Simulation summary

Compound; Symmetry; Case; Functional; Remark; Vacuum work function [eV]
tetragonal YVGe; P4/nmm; (100) face, film thickness 9.6 Å; r²SCAN+D3(BJ); doubtful; 3.50
monoclinic SbTeSe; C2/m; (100) face, film thickness 6.3 Å; PBEsol; -; 5.25
tetragonal NbMoN; P4/nmm; (101) face, film thickness 11.4 Å; PBEsol; -; 4.32
rhombohedral Ta3W3Mo; R3m; (11-20) face, film thickness 11.3 Å; HSE06; -; 4.88
tetragonal Ba5Zn4Ga; P4/mmm; (101) face, film thickness 11.7 Å; LDA; -; 1.66
cubic LiNbOsSn; F-43m; (110) face, film thickness 11.1 Å; r²SCAN+D3(BJ)-ATM+SOC; -; 3.93
orthorhombic GaAl2PAs2; Immm; (100) face, film thickness 5.4 Å; vdW-DF-cx; -; 4.59
hexagonal FeCoSi; P-62m; (10-10) face, film thickness 20.3 Å; HISS; doubtful; 4.27
Pd5Ge; C2/m; (110) surface, 8.9 Å film; PBEsol; -; 5.10
Ru3Ga2Al; -; (010) film, thickness ≈ 13 Å, indexed as {110} in the underlying cubic cell, Ge substituted for the outermost Ga; WC; -; 4.60
MoCo2; -; (001) film, ~8 Å slab cut parallel to {0001} of the hexagonal parent structure, with Ru occupying the outermost Co sites; HSE06; -; 5.16
monoclinic Ca2Pd3Sb2; C2/m; (100) face, film thickness 5.0 Å; HISS; -; 3.70
hexagonal Pt5Ni; P-62m; (10-10) face, film thickness 12.2 Å; PBEsol; -; 5.35
RuN2; Pnnm; (100) surface, 8.1 Å film; HSEsol+SOC; -; 4.58
tetragonal YNi4Sb2; P4_2/mnm; (001) face, film thickness 10.0 Å; r²SCAN; -; 4.29
tetragonal CaPd4In2; P4_2/mnm; (100) face, film thickness 7.8 Å; r²SCAN+rVV10; -; 3.92
Y7Pt2Se2; Imm2; (010) surface, 15.1 Å film; r²SCAN+SOC; -; 3.55
Y2TeSe; P4mm; (110) surface, 14.5 Å film; HSE06; -; 2.79
Mo2Cr; P-3m1; (0001) surface, 13.2 Å film; LDA; -; 4.17
monoclinic La2RhGa; P2_1/m; (010) face, film thickness 3.9 Å; r²SCAN; -; 3.02
orthorhombic V4WRu; Cmmm; (100) face, film thickness 8.4 Å; r²SCAN; -; 4.72
ZrCd3; Pm-3m; (111) surface, 12.5 Å film; LDA; -; 3.97
tetragonal YIr2P2; P4/nmm; (100) face, film thickness 8.2 Å; HISS; -; 4.33
trigonal Pd2CuAl3; P-3m1; (11-20) face, film thickness 6.4 Å; PBEsol; -; 4.83